{"compound": "15R-SiC", "space_group": "R3m", "system": "-0.8% biaxial strain in the (11-20) plane", "observed": "unstrained SiC (15R, R3m): band gap 3.02 eV", "method": "optB88-vdW", "theoretical bandgap [eV]": 2.03}
{"compound": "rutile SnO2", "space_group": "P42/mnm", "system": "+1% biaxial strain in the (100) plane", "observed": "unstrained SnO2 (rutile, P42/mnm): band gap 3.5 eV", "method": "LC-ωPBE", "theoretical bandgap [eV]": 8.30}
{"compound": "Ga2Te3", "space_group": "Imm2", "observed": "Ga2Te3 (F-43m): band gap 1.1 eV (298 K)", "method": "LDA", "remark": "doubtful: the gap is so narrow that the bands may be crossed or inverted", "theoretical bandgap [eV]": 0.11}
{"compound": "NbZrGe2As2", "space_group": "P4mm", "system": "with the lattice vectors of HfZrGe2As2", "method": "HSE06", "theoretical bandgap [eV]": 0.00}
{"compound": "Au3VTe4", "space_group": "P-43m", "method": "PBEsol", "theoretical bandgap [eV]": 0.52}
{"compound": "PdTeO3", "space_group": "P21/m", "method": "HSE06", "theoretical bandgap [eV]": 2.05}
{"compound": "CuAl7", "space_group": "P-1", "method": "HSE06", "theoretical bandgap [eV]": 0.00}
{"compound": "Cr2Ru", "space_group": "Fd-3m", "method": "N12", "theoretical bandgap [eV]": 0.00}
{"compound": "AuAlSe2", "space_group": "C2/m", "method": "r2SCAN", "theoretical bandgap [eV]": 1.43}
{"compound": "Y3BiO7", "space_group": "Cmcm", "method": "evGW@r²SCAN", "theoretical bandgap [eV]": 3.65}
{"compound": "Y2GeO5", "space_group": "Cmc21", "system": "biaxially strained by +2% in the (001) plane", "method": "r2SCAN", "theoretical bandgap [eV]": 2.86}
{"compound": "Pd3Ag", "space_group": "I4/mmm", "method": "HSE06", "theoretical bandgap [eV]": 0.00}
{"compound": "Ga3PAsSb", "space_group": "Imm2", "method": "HSEsol", "theoretical bandgap [eV]": 1.02}
{"compound": "Mg2CdZnO4", "space_group": "P-4m2", "system": "+3% biaxial strain in the (001) plane, other dimensions held", "method": "sX-LDA", "theoretical bandgap [eV]": 2.61}
{"compound": "1T-TaS2", "space_group": "P-3m1", "system": "+1.2% biaxial strain in the (0001) plane", "method": "LDA (VWN)+SOC", "theoretical bandgap [eV]": 0.00}
{"compound": "MgCd2Zn4O7", "space_group": "Cm", "system": "biaxially strained by +0.5% in the (001) plane", "method": "HSE06", "theoretical bandgap [eV]": 2.17}